Computed values

The substitutional Mn-Ru pair (both on Cu sites) in Cu (Fm-3m) (108-site supercell, 4.39 Å apart on lattice sites 4.37 Å apart, 2 shared host neighbours, parallel moments) was studied in DFT (r2SCAN), where its μ(Mn) equals 3.93 μB and its μ(Ru) equals 0.19 μB.
substitutional In on an Hf site near the amorphous HfO2/amorphous In2O3 interface (interface 1, 0.4 Å into amorphous HfO2, O coordination 6, Fermi energy at the top of the a-In2O3 valence band, referenced to tetragonal In and hcp Hf) was studied in DFT (r2SCAN) (remark: one site in one model; not converged with the cell's size; not checked against measurements), where its defect formation energy in charge state -1 equals 7.67 eV.